dissociation step *CC(O)CC(C)O → *CC(O)CCO + *C on the (321) facet of Mo / harmonic transition-state theory on r²SCAN+rVV10//rev-vdW-DF2 (remark: the same calculation in rev-vdW-DF2 missed its lab check on barriers) / log₁₀ of the forward rate constant k_f (s⁻¹) at 200 °C: 1.1 / log₁₀ of the forward rate constant k_f (s⁻¹) at 300 °C: 3.3 / log₁₀ of the forward rate constant k_f (s⁻¹) at 400 °C: 4.8 / log10 of the reverse reaction rate per site in s⁻¹ at unit coverages and 300 °C: 1.8
the reaction cyclo[C(CH2CH2)CHCHCHCHCH]* + O* → cyclo[C(CHCH2)CHCHCHCHCH]* + OH* on Ru(10-15) / harmonic transition-state theory on RPBE//rev-vdW-DF2 (remark: a lower path, on which other bonds change too, may exist) / log10 of the forward rate coefficient in s⁻¹ per surface site at 200 °C, for unit coverages of the reactants: -7.8 / log10 of the forward rate coefficient in s⁻¹ per surface site at 300 °C, for unit coverages of the reactants: -4.2 / log10 of the forward rate coefficient in s⁻¹ per surface site at 400 °C, for unit coverages of the reactants: -1.7 / log10 of the reverse reaction rate per site in s⁻¹ at unit coverages and 300 °C: -6.6
elementary step Rh(CH2CHCH)(CO)2* + * → Rh(CO)2* + CH2CHCH* on Rh(211) / harmonic transition-state theory on r²SCAN+rVV10//rev-vdW-DF2 (remark: the same calculation in rev-vdW-DF2 missed its lab check on barriers; the slab's lower magnetic state isn't used) / log₁₀ of the forward rate constant k_f (s⁻¹) at 200 °C: 10.5 / log₁₀ of the forward rate constant k_f (s⁻¹) at 300 °C: 11.0 / log₁₀ of the forward rate constant k_f (s⁻¹) at 400 °C: 11.3 / log10 of the reverse reaction rate per site in s⁻¹ at unit coverages and 300 °C: 9.7
reaction Ni(EtCp)* + O* → Ni(cyclo[C(CHCH3)CHCHCHCH])* + OH* on Ni(111) / harmonic transition-state theory on optB88-vdW//rev-vdW-DF2 (remark: the same calculation in rev-vdW-DF2 missed its lab check on barriers; the barrier may be too low, as DFT didn't follow the whole path) / log10 of the forward rate coefficient in s⁻¹ per surface site at 200 °C, for unit coverages of the reactants: 5.0 / log10 of the forward rate coefficient in s⁻¹ per surface site at 300 °C, for unit coverages of the reactants: 6.4 / log10 of the forward rate coefficient in s⁻¹ per surface site at 400 °C, for unit coverages of the reactants: 7.4 / log10 of the reverse reaction rate per site in s⁻¹ at unit coverages and 300 °C: 8.5
the reaction SiH3F* → SiH3* + F* on Si-terminated CoSi2(111) / harmonic transition-state theory on r²SCAN+rVV10//rev-vdW-DF2 (remark: the same calculation in rev-vdW-DF2 missed its lab check on barriers) / log₁₀ of the forward rate constant k_f (s⁻¹) at 200 °C: 3.7 / log₁₀ of the forward rate constant k_f (s⁻¹) at 300 °C: 5.1 / log₁₀ of the forward rate constant k_f (s⁻¹) at 400 °C: 6.2 / log10 of the reverse reaction rate per site in s⁻¹ at unit coverages and 300 °C: -1.0 / log10 of the reaction probability per gas-surface collision at 300 °C: -7.6
reaction Si(CH3)2(N(C(CH3)(NCH3))(CH3))* → Me-amd* + Si(CH3)2* on Ir(111), Me-amd: N,N'-dimethylacetamidinate / harmonic transition-state theory on RPBE//rev-vdW-DF2 / log₁₀ of the forward rate constant k_f (s⁻¹) at 200 °C: 10.1 / log₁₀ of the forward rate constant k_f (s⁻¹) at 300 °C: 10.6 / log₁₀ of the forward rate constant k_f (s⁻¹) at 400 °C: 11.0 / log10 of the reverse reaction rate per site in s⁻¹ at unit coverages and 300 °C: 1.9
the reaction AlCl2I* → AlClI* + Cl* on Al/Ni-terminated NiAl(110) / harmonic transition-state theory on r²SCAN+rVV10//rev-vdW-DF2 (remark: the same calculation in rev-vdW-DF2 missed its lab check on barriers; a pose with a barely broken bond is lower) / log₁₀ of the forward rate constant k_f (s⁻¹) at 200 °C: 7.5 / log₁₀ of the forward rate constant k_f (s⁻¹) at 300 °C: 8.4 / log₁₀ of the forward rate constant k_f (s⁻¹) at 400 °C: 9.1
dissociation of adsorbed Mo(OH)Cl4 into MoOCl4* and H* on Si-terminated t-MoSi2(112) (tetragonal) / harmonic transition-state theory on optB88-vdW//rev-vdW-DF2 (remark: the same calculation in rev-vdW-DF2 missed its lab check on barriers) / log₁₀ of the forward rate constant k_f (s⁻¹) at 200 °C: 2.2 / log₁₀ of the forward rate constant k_f (s⁻¹) at 300 °C: 4.2 / log₁₀ of the forward rate constant k_f (s⁻¹) at 400 °C: 5.5
Si2H6* + Cl* → SiH3SiH2* + HCl* step on the (111) surface of NiSi with mixed Ni/Si termination / harmonic transition-state theory on RPBE//rev-vdW-DF2 / log10 of the forward rate coefficient in s⁻¹ per surface site at 200 °C, for unit coverages of the reactants: 1.5 / log10 of the forward rate coefficient in s⁻¹ per surface site at 300 °C, for unit coverages of the reactants: 3.6 / log10 of the forward rate coefficient in s⁻¹ per surface site at 400 °C, for unit coverages of the reactants: 5.1 / log10 of the reverse reaction rate per site in s⁻¹ at unit coverages and 300 °C: 5.2
reaction Ta(N(CH3)2)4(NH)* → Ta(N(CH3)2)3(NH)* + N(CH3)2* on N-terminated ε-TaN(10-11) / harmonic transition-state theory on RPBE//rev-vdW-DF2 (remark: no saddle, as the path falls straight to the products) / log₁₀ of the forward rate constant k_f (s⁻¹) at 200 °C: 12.7 / log₁₀ of the forward rate constant k_f (s⁻¹) at 300 °C: 12.8 / log₁₀ of the forward rate constant k_f (s⁻¹) at 400 °C: 12.8 / log10 of the reverse reaction rate per site in s⁻¹ at unit coverages and 300 °C: -10.1